Relaxed structures from a DFT study of Si2H6 adsorbed on GaN(0001), with NH2 on three in four of the top Ga atoms and NH3 on the rest

They can include metastable forms and reference structures, such as a clean host or a free molecule. Learned potentials proposed many of the starting structures, and made any amorphous part.

A slab (Ga48H42N60Si2), relaxed in r2SCAN+rVV10 with the first 57 atoms held:
152
Lattice="11.0056 0 0 -5.5028 9.5311 0 0 0 33" pbc="T T F"
H 1.828 0.011 5
H -0.904 1.588 5
H 1.828 3.165 5
H 7.331 3.188 5
H 4.598 4.766 5
H 7.33 6.342 5
H 1.827 6.365 5
H -0.904 7.942 5
H 1.828 9.52 5
N 7.339 0.003 6.02
N 4.586 1.588 5.954
N 10.085 1.588 6.02
N 1.836 3.18 6.02
N 7.339 3.174 6.02
N -0.917 4.766 5.954
N 4.582 4.766 6.02
N -3.667 6.357 6.02
N 1.836 6.351 6.02
N -0.921 7.942 6.02
N 4.586 7.943 5.954
N -3.667 9.528 6.02
Ga 3.708 0.068 6.603
Ga 0.917 1.588 6.64
Ga 6.341 1.589 6.604
Ga 3.708 3.109 6.603
Ga -1.795 3.245 6.604
Ga 0.839 4.766 6.603
Ga 6.42 4.766 6.64
Ga -1.795 6.286 6.603
Ga 3.708 6.422 6.603
Ga 0.917 7.943 6.64
Ga 6.342 7.943 6.603
Ga 3.708 9.463 6.604
N 3.668 0 8.56
N 9.171 0 8.56
N 0.917 1.589 8.56
N 6.42 1.589 8.56
N -1.834 3.177 8.56
N 3.668 3.177 8.56
N 0.917 4.766 8.56
N 6.42 4.766 8.56
N -1.834 6.354 8.56
N 3.668 6.354 8.56
N -4.586 7.943 8.56
N 0.917 7.943 8.56
Ga 1.834 0 9.198
Ga 7.337 0 9.198
Ga -0.917 1.589 9.198
Ga 4.586 1.589 9.198
Ga 1.834 3.177 9.198
Ga 7.337 3.177 9.198
Ga -0.917 4.766 9.198
Ga 4.586 4.766 9.198
Ga -3.668 6.354 9.198
Ga 1.834 6.354 9.198
Ga -0.917 7.943 9.198
Ga 4.586 7.943 9.198
N 1.836 0.003 11.144
N -0.912 1.586 11.137
N 4.586 1.586 11.145
N 1.829 3.172 11.137
N 7.338 3.183 11.137
N -0.918 4.766 11.147
N 4.592 4.765 11.136
N 1.832 6.36 11.136
N 7.334 6.354 11.144
N -0.915 7.94 11.145
N 4.587 7.944 11.146
N 1.829 9.528 11.137
Ga 9.165 0.004 11.781
Ga 0.917 1.587 11.804
Ga 6.427 1.593 11.78
Ga 3.664 3.181 11.775
Ga 9.172 3.169 11.782
Ga 0.923 4.767 11.779
Ga 6.422 4.766 11.802
Ga 3.666 6.349 11.777
Ga -1.84 6.356 11.792
Ga -4.581 7.947 11.791
Ga 0.917 7.943 11.803
Ga -1.833 9.526 11.791
N 9.157 0.005 13.722
N 0.917 1.586 13.743
N 6.431 1.601 13.72
N 3.661 3.184 13.712
N 9.176 3.161 13.724
N 0.928 4.769 13.719
N 6.424 4.767 13.74
N -1.845 6.349 13.746
N 3.665 6.346 13.716
N 0.916 7.943 13.743
N -4.583 7.954 13.745
N -1.825 9.524 13.745
Ga 4.592 1.602 14.285
Ga -0.909 4.753 14.288
Ga 4.572 7.942 14.285
Ga 1.845 0.014 14.405
Ga 7.323 0.005 14.393
Ga 10.093 1.575 14.4
Ga 1.833 3.179 14.393
Ga 7.346 3.188 14.398
Ga 4.587 4.76 14.386
Ga 1.84 6.357 14.397
Ga 7.319 6.355 14.406
Ga -0.91 7.927 14.404
N 7.169 0.075 16.302
N 1.986 0.161 16.308
N 10.103 1.409 16.314
N 4.642 1.696 16.276
N 1.728 3.191 16.305
N 7.477 3.276 16.312
N -0.858 4.654 16.28
N 4.62 4.655 16.295
N 1.898 6.422 16.319
N 7.115 6.4 16.308
N -0.851 7.726 16.305
N 4.467 7.941 16.276
H 4.688 2.701 16.535
H -0.012 4.109 16.541
H 3.577 7.48 16.543
H 5.482 1.181 16.587
H 3.783 1.284 16.649
H 1.836 2.213 16.585
H -1.726 4.184 16.589
H 5.4 5.247 16.589
H 0.992 6.818 16.59
H 5.252 7.402 16.65
H 4.492 8.926 16.59
H 8.028 0.435 16.71
H -0.071 1.863 16.683
H 9.345 1.958 16.709
H 7.375 2.343 16.703
H 2.545 3.638 16.711
H 6.666 3.769 16.677
H 3.812 5.126 16.69
H 1.855 5.478 16.693
H -0.785 5.601 16.659
H -3.656 7.298 16.713
H -1.745 7.462 16.702
H 1.618 8.66 16.668
H -2.851 9.041 16.705
H 1.119 0.083 16.828
H 7.605 5.681 16.828
H -0.493 8.514 16.833
H 4.493 6.043 18.948
H 2.474 4.719 19.008
H 0.645 7.634 19.025
H 2.705 8.892 19.009
Si 3.212 5.826 19.669
Si 1.959 7.807 19.696
H 3.536 5.402 21.056
H 1.71 8.24 21.096

A slab (Ga48H42N60Si2), relaxed in r2SCAN+rVV10 with the first 57 atoms held:
152
Lattice="11.0056 0 0 -5.5028 9.5311 0 0 0 33" pbc="T T F"
H 1.828 0.011 5
H -0.904 1.588 5
H 1.828 3.165 5
H 7.331 3.188 5
H 4.598 4.766 5
H 7.33 6.342 5
H 1.827 6.365 5
H -0.904 7.942 5
H 1.828 9.52 5
N 7.339 0.003 6.02
N 4.586 1.588 5.954
N 10.085 1.588 6.02
N 1.836 3.18 6.02
N 7.339 3.174 6.02
N -0.917 4.766 5.954
N 4.582 4.766 6.02
N -3.667 6.357 6.02
N 1.836 6.351 6.02
N -0.921 7.942 6.02
N 4.586 7.943 5.954
N -3.667 9.528 6.02
Ga 3.708 0.068 6.603
Ga 0.917 1.588 6.64
Ga 6.341 1.589 6.604
Ga 3.708 3.109 6.603
Ga -1.795 3.245 6.604
Ga 0.839 4.766 6.603
Ga 6.42 4.766 6.64
Ga -1.795 6.286 6.603
Ga 3.708 6.422 6.603
Ga 0.917 7.943 6.64
Ga 6.342 7.943 6.603
Ga 3.708 9.463 6.604
N 3.668 0 8.56
N 9.171 0 8.56
N 0.917 1.589 8.56
N 6.42 1.589 8.56
N -1.834 3.177 8.56
N 3.668 3.177 8.56
N 0.917 4.766 8.56
N 6.42 4.766 8.56
N -1.834 6.354 8.56
N 3.668 6.354 8.56
N -4.586 7.943 8.56
N 0.917 7.943 8.56
Ga 1.834 0 9.198
Ga 7.337 0 9.198
Ga -0.917 1.589 9.198
Ga 4.586 1.589 9.198
Ga 1.834 3.177 9.198
Ga 7.337 3.177 9.198
Ga -0.917 4.766 9.198
Ga 4.586 4.766 9.198
Ga -3.668 6.354 9.198
Ga 1.834 6.354 9.198
Ga -0.917 7.943 9.198
Ga 4.586 7.943 9.198
N 1.836 0.003 11.145
N -0.912 1.586 11.138
N 4.586 1.587 11.146
N 1.83 3.172 11.136
N 7.337 3.183 11.138
N -0.919 4.766 11.146
N 4.592 4.765 11.136
N 1.832 6.361 11.136
N 7.333 6.354 11.144
N -0.915 7.94 11.144
N 4.587 7.944 11.146
N 1.829 9.528 11.138
Ga 9.164 0.004 11.782
Ga 0.917 1.588 11.804
Ga 6.427 1.593 11.782
Ga 3.664 3.182 11.777
Ga 9.171 3.169 11.782
Ga 0.924 4.767 11.776
Ga 6.421 4.766 11.803
Ga 3.666 6.349 11.776
Ga -1.84 6.357 11.791
Ga -4.582 7.947 11.792
Ga 0.916 7.944 11.803
Ga -1.833 9.526 11.792
N 9.156 0.005 13.723
N 0.917 1.587 13.744
N 6.432 1.6 13.724
N 3.662 3.185 13.714
N 9.175 3.162 13.724
N 0.929 4.767 13.712
N 6.422 4.767 13.743
N 3.665 6.346 13.713
N -1.845 6.351 13.744
N 0.914 7.944 13.743
N -4.584 7.954 13.745
N -1.825 9.524 13.745
Ga 4.592 1.602 14.286
Ga -0.907 4.755 14.28
Ga 4.571 7.941 14.286
Ga 1.844 0.014 14.406
Ga 7.324 0.002 14.398
Ga 10.093 1.575 14.4
Ga 1.832 3.179 14.393
Ga 7.348 3.189 14.397
Ga 4.584 4.763 14.39
Ga 1.838 6.355 14.393
Ga 7.32 6.356 14.405
Ga -0.91 7.927 14.406
N 7.178 0.071 16.31
N 1.984 0.163 16.308
N 10.1 1.415 16.314
N 4.633 1.692 16.277
N 1.729 3.196 16.305
N 7.46 3.263 16.321
N -0.846 4.661 16.267
N 4.619 4.667 16.301
N 1.902 6.432 16.305
N 7.116 6.395 16.306
N -0.852 7.728 16.308
N 4.461 7.938 16.277
H 4.678 2.696 16.542
H 0.002 4.118 16.529
H 3.567 7.475 16.538
H 5.47 1.177 16.596
H 3.772 1.279 16.645
H 1.836 2.219 16.588
H -1.705 4.191 16.588
H 5.408 5.253 16.586
H -0.775 5.608 16.648
H 1 6.825 16.587
H 5.247 7.4 16.65
H 4.487 8.922 16.591
H 8.037 0.441 16.71
H -0.078 1.872 16.686
H 9.338 1.962 16.707
H 7.337 2.317 16.679
H 2.549 3.643 16.705
H 6.634 3.751 16.661
H 3.818 5.145 16.702
H 1.88 5.496 16.701
H -3.656 7.291 16.716
H -1.745 7.464 16.708
H 1.637 8.656 16.678
H -2.86 9.036 16.707
H 1.114 0.092 16.825
H 7.607 5.676 16.826
H -0.492 8.516 16.834
H -2.517 5.208 18.913
H 6.652 1.475 18.971
H -1.355 3.097 18.958
H 5.49 3.586 19.001
Si 8.602 3.909 19.628
Si 6.545 2.782 19.671
H -1.944 4.201 21.011
H 6.128 2.527 21.074
